DFT results

At the DFT (LDA) level, the (100) surface of CuH2 [P42/mnm] (10.4 Å film) shows a surface energy σ of 0.25 J m⁻². According to DFT (PBEsol), the (010) surface of Ni2AlAs [Pmc21] (11.1 Å film) has a surface energy σ of 1.33 J m⁻².